| Formula | Symmetry | Theory | Result |
|---|---|---|---|
| matlockite-type CaIF | P4/nmm | HSE06 | calculated energy gap 5.26 eV |
| tetragonal Cs$_3$Re$_2$OF$_{10}$ | I4/mmm | r²SCAN | Re-site V$_{zz}$ 24.6 ×10²¹ V/m²; EFG asymmetry (Re) 0.20; abs(C$_Q$) for Re 1153 MHz; highest NQR transition frequency for Re 343 MHz; O-site V$_{zz}$ -4.26 ×10²¹ V/m²; EFG asymmetry (O) 0.14 |